Computed values

r2SCAN meta-GGA gives monoclinic CoAuSe2 in No. 11 an absolute value of eQV_zz/h at the gold nucleus of 527 MHz and a position of the highest-frequency peak in the gold NQR spectrum of 263 MHz.
r²SCAN+SOC gives tetragonal CoNi2Pt in No. 119 a μ_orb of Pt (spins ∥ c) of 0.112 μ_B.